Formula & Space group & Case & Functional & Cell volume per atom [Å³ per atom] \\
\hline
Ta$_2$MoWN$_4$ & P-6m2, #187 & (1+1) SL & PET-OMat-S (machine-learned potential) & 10.6 \\
HfSn$_3$Se$_4$S$_4$ & R3m, #160 & (1+1) SL & PBEsol & 24.6 \\